Calculated properties

dissociation of gaseous CHCl₂Br⁺ into CHCl₂ and Br⁺ by ωB97M-V//ωB97X-D3(BJ) (remark: not checked against measurements) → dissociation energy at 0 K 3.63 eV
alpha-quartz SiO₂ (P3₂21), Ge-H pair (Ge_Si–Hᵢ), charge 0, spin 1/2, about C1 symmetry, nucleus: O with 2 Si at 1.61 to 1.62 Å, 2.79 Å from the atom with the most spin by DD-PBE0 on HSE06 geometries (remark: this charge is never the stable one) → isotropic ¹⁷O hyperfine coupling a -66.8 MHz, axial ¹⁷O hyperfine coupling b (A∥ = a + 2b) -9.04 MHz, quadrupole coupling eQVzz/h of ¹⁷O -5.60 MHz, net spin on the atom (in its Voronoi cell) 0.083 electrons
4H-SiC, B-F pair (B_C–Fᵢ), most favourable atomic arrangement for each defect charge by HSE06 (remark: not checked against measurements) → change in formation energy at a hydrostatic volume change of -1.5% (charge 0) 313 meV, change in formation energy at a hydrostatic volume change of +1.5% (charge 0) -307 meV, change in formation energy at -2% biaxial strain in the (001) plane (charge 0) 400 meV, change in formation energy at +2% biaxial strain in the (001) plane (charge 0) -395 meV, change in formation energy at -1% strain under uniaxial stress along [100] in the most favourable orientation (charge 0) 74 meV, change in formation energy at +1% strain under uniaxial stress along [100] in the most favourable orientation (charge 0) -88 meV
amorphous InGaZnO₄ (a-InGaZnO₄), O atom (bonded to 1 In and 3 Zn at 1.92 to 2.24 Å), non-defective cell, melt-quench realization 1 by r2SCAN with semicore states (remark: such values missed their lab check; a learned potential made the glass) → quadrupole coupling C_Q of ¹⁷O -1.72 MHz
Zn-Mo codoped zincblende AlN with 12.5% and 4.17% of the cations replaced, respectively, no applied stress, one SQS realization with cell contents Al₄₀Zn₆Mo₂N₄₈ by HSE06 on r2SCAN+rVV10 geometries (remark: not checked against measurements) → energy relative to the wurtzite phase 32.4 meV per formula unit
gaseous AlCl3, name: aluminium trichloride by CCSD(T)//ωB97X-D3(BJ) (remark: not checked against measurements) → vertical electron affinity 0.12 eV, adiabatic electron affinity 1.33 eV, anion vertical detachment energy 2.59 eV
tetragonal (P42/nmc) ZrO2 with Gd on 12.5% of the cation sites, Ti on 6.25% of the cation sites and compensating vacancies on 3.12% of the O sites, stress-free, one quasi-random Zr26Gd4Ti2O62 cell by HSE06 on r2SCAN+rVV10 geometries (remark: the same calculation in r2SCAN+rVV10 missed its lab check; the polar phase is strongly distorted) → energy relative to the polar Pca21 phase -28.0 meV per formula unit
amorphous In-Ga-Zn oxide (In:Ga:Zn = 3:1:2), O atom (bonded to 4 In; 3.10 Å from the defect) at an O vacancy holding one H (charge -1; as H on metal; the missing O was bonded to 3 In and 1 Zn; nearest metals In at 1.7 Å, In at 2.1 Å, In at 2.5 Å, In at 2.7 Å and Zn at 3.7 Å) by LAK on r2SCAN geometries (remark: such values missed their lab check; a learned potential made the glass; it may ionize in a larger cell; metals trap two of the electrons, and in HSE06 such forms are almost never as stable as charge +1) → quadrupole coupling C_Q of ¹⁷O -1.43 MHz